Simulation summary

When an O atom (neighbours Ga at 1.86 Å (which has 4 O), Ga at 1.93 Å (4 O), Ga at 1.94 Å (4 O); 2.1 Å from the defect) at an O vacancy (charge +2; the missing O was bonded to 3 Ga; nearest metals Ga at 2.0 Å, Ga at 2.2 Å, Ga at 2.3 Å, Ga at 3.2 Å and Ga at 3.9 Å) in amorphous In-Ga oxide (In:Ga = 1:5) is calculated with HSE06 ΔSCF on r2SCAN geometries (remark: not checked against measurements; a learned potential made the glass; without the cell's charged background, about 0.2 eV higher per unit of positive charge), the core-level O 1s binding-energy shift (relative to its element's mean in the defect-free film) is 0.94 eV. We ran r2SCAN ΔSCF on HSE06 geometries on an O atom (bonded to 2 Al at 1.77 to 1.79 Å and 2 In at 2.23 to 2.46 Å; 4.4 Å from the defect's centre; at the interface) at an O vacancy (charge +2; 1.2 Å into the amorphous Al2O3 from the interface) in a stack of amorphous Al₂O₃ layer on a bixbyite-structured In₂O₃(001) substrate (remark: atoms' shifts narrowly missed their lab check; one small model of the interface; not converged with the cell's size) and found that its core-level O 1s binding-energy shift (relative to the mean line inside the bixbyite In2O3 without the defect) is 1.55 eV. We ran HSE06 ΔSCF on an O atom (bonded to 2 Zn at 1.95 to 2.04 Å and 2 In at 2.11 to 2.18 Å; 3.5 Å into the amorphous In3GaZn2O8 from the interface) in a stack of a-HfO₂ on a-In₃GaZn₂O₈ (remark: atoms' shifts narrowly missed their lab check; one small model of the interface) and found that its core-level O 1s binding-energy shift (relative to the mean line inside the amorphous In3GaZn2O8) is 0.07 eV. When an O atom (neighbours Ga at 1.84 Å (which has 4 O), Zn at 2.04 Å (4 O), Zn at 2.06 Å (4 O), In at 2.20 Å (6 O); 3.68 Å from the defect) at an O vacancy (charge +2; the missing O was bonded to 2 In, 1 Ga and 1 Zn; nearest metals In at 2.0 Å, Zn at 2.2 Å, Ga at 2.3 Å, In at 2.7 Å and Zn at 3.3 Å) in amorphous In-Ga-Zn-O (In:Ga:Zn = 1:3:6) is calculated with LAK ΔSCF on r2SCAN geometries (remark: not checked against measurements; a learned potential made the glass; includes a lasting rearrangement of the glass; without the cell's charged background, about 0.2 eV higher per unit of positive charge), the core-level O 1s binding-energy shift (relative to its element's mean in the defect-free film) is 0.29 eV. We ran LAK ΔSCF on r2SCAN geometries on an O atom (neighbours Zn at 1.97 Å (which has 4 O), Zn at 1.97 Å (4 O), Zn at 2.05 Å (4 O), In at 2.20 Å (6 O)) in amorphous InGaZnO4 (cooled at 270 K/ps) (defect-free, quenched sample 4) (remark: not checked against measurements; a learned potential made the glass) and found that its core-level O 1s binding-energy shift (relative to its element's mean in the defect-free film) is -0.13 eV. We ran LAK ΔSCF on r2SCAN geometries on an O atom (neighbours Zn at 2.07 Å (which has 4 O), In at 2.15 Å (5 O), In at 2.20 Å (5 O), In at 2.25 Å (5 O); 3.34 Å from the defect) at an O vacancy (charge +2; the missing O was bonded to 3 In and 1 Zn; nearest metals Zn at 1.9 Å, In at 1.9 Å, In at 2.6 Å, In at 2.9 Å and In at 3.0 Å) in amorphous In-Ga-Zn oxide (In:Ga:Zn = 3:1:2) (remark: not checked against measurements; a learned potential made the glass; without the cell's charged background, about 0.2 eV higher per unit of positive charge) and found that its core-level O 1s binding-energy shift (relative to its element's mean in the defect-free film) is 0.57 eV. We ran HSE06 ΔSCF on r2SCAN+rVV10 geometries on an O atom (in C10H12HfLaO3; bonded to Hf and La; accepting an H bond from O) of the adsorbed product of the step Hf-O-H* + LaCp3 → Hf-O-La(C5H5)2* + CpH (earlier: HfCl4 binds at O-H and loses Cl as HCl, then H2O replaces the grafted group's Cl with OH, releasing HCl (three times)) on (101) surface of α-cristobalite SiO₂ with a single-silanol density of 4.9 nm⁻² (surface coverage 0.61 nm⁻²) (remark: not checked against measurements; the product may have lower forms) and found that its core-level O 1s binding-energy shift (relative to O bonded to 2 H in gaseous H2O) is -4.45 eV. We ran r2SCAN ΔSCF on an O atom (of a hydroxyl; neighbours Ga at 2.06 Å (which has 5 O), In at 2.25 Å (5 O); H at 0.980 Å; 0.98 Å from the defect) at interstitial H (charge -1; as a hydroxyl; nearest metals Ga at 2.5 Å, In at 2.6 Å, Ga at 2.8 Å, In at 3.2 Å and In at 3.3 Å) in a-InGaO (In:Ga = 1:1) (remark: a learned potential made the glass; metals trap two of the electrons, and in HSE06 such forms are almost never as stable as charge +1; without the cell's charged background, about 0.2 eV higher per unit of positive charge) and found that its core-level O 1s binding-energy shift (relative to its element's mean in the defect-free film) is 0.38 eV. We ran LAK ΔSCF on r2SCAN geometries on an O atom (neighbours Ga at 1.81 Å (which has 4 O), Ga at 1.87 Å (3 O), In at 2.24 Å (5 O); 2.45 Å from the defect) at an O vacancy holding one H (charge +1; as H on metal; the missing O was bonded to 2 In and 1 Ga; nearest metals Ga at 1.7 Å, In at 2.1 Å, In at 3.3 Å, In at 3.5 Å and Ga at 3.6 Å) in amorphous In-Ga-Zn-O (In:Ga:Zn = 2:3:1) (remark: not checked against measurements; a learned potential made the glass; without the cell's charged background, about 0.2 eV higher per unit of positive charge) and found that its core-level O 1s binding-energy shift (relative to its element's mean in the defect-free film) is 0.39 eV. When an O atom (neighbours Ga at 1.94 Å (which has 5 O), Zn at 1.98 Å (4 O), In at 2.29 Å (5 O), In at 2.33 Å (5 O); 2.51 Å from the defect) at an O vacancy holding one H (charge +1; as H on metal; the missing O was bonded to 1 In, 1 Ga and 1 Zn; nearest metals Ga at 1.7 Å, Zn at 2.1 Å, In at 2.1 Å, In at 3.6 Å and In at 3.8 Å) in amorphous In-Ga-Zn-O (In:Ga:Zn = 2:1:1) is calculated with r2SCAN ΔSCF (remark: not checked against measurements; a learned potential made the glass; without the cell's charged background, about 0.2 eV higher per unit of positive charge), the core-level O 1s binding-energy shift (relative to its element's mean in the defect-free film) is -0.05 eV. We ran PBEsol ΔSCF on HSE06 geometries on an O atom (bonded to 2 Si at 1.61 to 1.63 Å with an angle of 137°; 0.3 Å into the Si from the interface) in a stack of SiO2 on Si(001) (remark: atoms' shifts narrowly missed their lab check; one small model of the interface; includes this model's interface dipole) and found that its core-level O 1s binding-energy shift (relative to the mean line inside the amorphous SiO2) is -0.99 eV, its initial-state part of the O 1s shift (relative to the mean line inside the amorphous SiO2) is -0.05 eV and its final-state (screening) part of the O 1s shift (relative to the mean line inside the amorphous SiO2) is -0.94 eV. When an O atom (bonded to 4 Hf at 2.09 to 2.71 Å; 2.7 Å from the defect's centre; 3.4 Å into the amorphous HfO2 from the interface) at an O dangling bond (backed by one Hf) (charge -1; 2.0 Å into the amorphous HfO2 from the interface) in a stack of amorphous HfO2 on monolayer MoS2 is calculated with HSE06 ΔSCF on HSE06+D3(BJ) geometries (remark: atoms' shifts narrowly missed their lab check; one small model of the interface), the core-level O 1s binding-energy shift (relative to the mean line inside the amorphous HfO2 without the defect) is -0.58 eV.